compound & symmetry & case & functional & remark & ΔE$_{sub}$ [eV] \\
\hline
majindeite (Mg$_{2}$Mo$_{3}$O$_{8}$) & - & Mn$_{Mg}$ (4-fold site), substitution level 1/4 & r2SCAN meta-GGA & doubtful: the cells may differ in a second way, such as a distortion that only some of them made, so their differences needn't come from the stated change & 1.37 \\
Gd$_{3}$YO$_{6}$ & R-3 & Al$_{Y}$ (site 2 of 2), substitution level 1/4 & r2SCAN meta-GGA & - & 2.59 \\
stannite-type Cu2HgSnTe4 & - & ruthenium dopant on a copper site, substitution level 1/8 & r2SCAN meta-GGA & doubtful & 1.76 \\
In6GaPAs6 & Cm & Sn substituting for As (site 2 of 6), 1 in 18 & PET-OMat-S (machine-learned potential) & - & 1.25 \\
AgBi$_{2}$O$_{3}$F & P2$_{1}$/m & Mg$_{Ag}$, substitution level 1/4 & r2SCAN meta-GGA & - & -2.79 \\
rhombohedral MoB$_{2}$ & - & Hf$_{Mo}$, substitution level 1/8 & GGA-PBEsol & - & -0.69 \\
Zr$_{3}$CuAl$_{3}$Si$_{2}$ & P31m & Zn$_{Al}$, substitution level 1/9 & r2SCAN+SOC & - & 0.40 \\
Cs$_{2}$SnCl$_{2}$At$_{2}$ & I4/mmm & Ga$_{Sn}$, substitution level 1/5 & r2SCAN meta-GGA & - & 0.61 \\
ordered MoS$_{1.5}$Te$_{0.5}$ & Pmm2 & In$_{Mo}$ (site 4 of 4), substitution level 1/8 & vdW-DF-C09 & doubtful: it includes the strain energy of another functional's geometry & 4.74 \\
2H-NbSe2 & P63/mmc & Bi substituting for Se, 1 in 36 & PET-OMAD-S (machine-learned potential) & doubtful: it includes the strain energy of another functional's geometry & 1.82 \\
RbGaBiH & P3m1 & Sn substituting for Bi, 1 in 9 & TM & doubtful: it includes the strain energy of another functional's geometry & 0.67 \\
PtSSe & - & As$_{Se}$ (site 2 of 3) in a sheet, substitution level 1/9 & r2SCAN meta-GGA & - & 1.16 \\
K$_{4}$Ta$_{3}$BiO$_{12}$ & Im-3m & Ti$_{Ta}$, substitution level 1/6 & HSE06 hybrid DFT & doubtful: it includes the strain energy of another functional's geometry & 3.19 \\
Co$_{3}$Ga & Fm-3m & Pd$_{Co}$ (next to 8 Co), substitution level 1/24 & PET-OMat-S (machine-learned potential) & - & 0.15 \\
Pd$_{9}$Cu$_{2}$Bi & P4/mmm & Ni$_{Pd}$ (site 2 of 4), substitution level 1/18 & GGA-PBEsol & - & 0.34 \\
Li$_{2}$CoGeS$_{4}$ & Pc & Te$_{S}$ (site 1 of 4), substitution level 1/16 & r2SCAN meta-GGA & - & 1.24 \\